Crystal & Space group & Theory & Remark & Result \\
\hline
monoclinic W6PCl17 & C2, no. 5 & r2SCAN+U+rVV10 & - & shear modulus 9.9 GPa; Young's modulus E 24.8 GPa; Poisson's ratio σ 0.25; ρ 5.10 g/cm³; bulk modulus B 16.5 GPa; universal elastic anisotropy index 0.52 \\
monoclinic CdZn2AsI3 & Pm, no. 6 & r2SCAN+rVV10 shifted to the HSE06 gap & - & theoretical absorption edge offset above Eg 0.11 eV; direct absorption onset at α = 10 μm⁻¹ 3.34 eV; α_direct at λ = 589 nm 0.00 per μm; ideal PCE at 0.5 μm absorber thickness (direct transitions only) 13.4 % \\
orthorhombic Ti2Fe3Si4 & Cmce, no. 64 & r2SCAN meta-GGA & - & plasma energy 2.47 eV; root-mean-square Fermi velocity 2.58 ×10⁵ m/s; resistivity–mean free path product (ρλ) 22.7 ×10⁻¹⁶ Ω m²; ωp,min 1.69 eV; ħω_p (max) 2.90 eV; best-axis ρλ 17.2 ×10⁻¹⁶ Ω m² \\
monoclinic MgP4 & P2_1/c, no. 14 & r2SCAN shifted to the HSE06 gap & - & n (λ = 589 nm, E at 40° to a) 3.17; principal refractive index at 589 nm (axis inclined 31° to c) 3.39; refractive index nb at 589 nm 3.55 \\
cubic Mo3Zn3N & Fd-3m, no. 227 & r2SCAN meta-GGA & - & Fermi-level density of states 0.54 per eV per atom \\
tetragonal ZrNi4B4 & P4_2/nmc, no. 137 & r2SCAN meta-GGA & - & ε1 at 633 nm -0.78; imaginary part of the dielectric function at 633 nm 24 \\
orthorhombic Sc3IrO7 & C222_1, no. 20 & r2SCAN meta-GGA & elastically unstable & 44 component of the elastic stiffness tensor in Voigt notation 82.2 GPa; 55 component of the elastic stiffness tensor in Voigt notation 98.1 GPa; 66 component of the elastic stiffness tensor in Voigt notation -5.9 GPa \\
C22H16N2O & P1 & r2SCAN+rVV10 & - & shear modulus 5.4 GPa; Young's modulus E 14.1 GPa; Poisson's ratio σ 0.31; ρ 1.41 g/cm³; bulk modulus B 12.2 GPa; universal elastic anisotropy index 2.3 \\
Os3Al2Si3 & P-1 & r2SCAN meta-GGA & - & binding energy per atom relative to free atoms (SOC included) 6.08 eV/atom \\
Ti4MoC5 & R-3m & r2SCAN meta-GGA & - & imaginary part of the interband dielectric function at 0.5 eV 30; imaginary part of the interband dielectric function at 0.75 eV 60; imaginary part of the interband dielectric function at 1 eV 39; imaginary part of the interband dielectric function at 1.25 eV 24; imaginary part of the interband dielectric function at 1.5 eV 16; imaginary part of the interband dielectric function at 2 eV 14 \\
orthorhombic K2InCl5·H2O & Pnma, no. 62 & r2SCAN meta-GGA & - & theoretical direct gap Eg^dir 4.26 eV \\
tetragonal MoPt6In & P4/mmm, no. 123 & r2SCAN meta-GGA & - & plasma energy 3.02 eV; root-mean-square Fermi velocity 3.16 ×10⁵ m/s; resistivity–mean free path product (ρλ) 19.6 ×10⁻¹⁶ Ω m²; ωp,min 2.32 eV; ħω_p (max) 3.32 eV; best-axis ρλ 17.0 ×10⁻¹⁶ Ω m² \\